* Co3GaZr3 (Cmcm): DFT-r2SCAN Co–Co nearest-neighbor distance 2.34 Å, minimum cobalt–gallium bond distance d_min 2.45 Å, minimum zirconium–cobalt bond distance d_min 2.47 Å
* Al2CrGaS6 (C2/c): DFT-HSE06 theoretical smallest direct band-gap energy Eg,dir 2.28 eV